First-principles data

| Crystal | Space group | System | Functional | Result |
|---|---|---|---|---|
| monoclinic Ga2AlBAs4 | #8 | - | DFT (PBEsol) | E_form -0.16 eV atom⁻¹ |
| GeSbTe3 | - | P incorporated on the Sb sublattice in a sheet, 1 out of 8 | v2-sregTM | electronic density of states near the Fermi level (within about 0.4 eV) 0.485 states/eV per atom |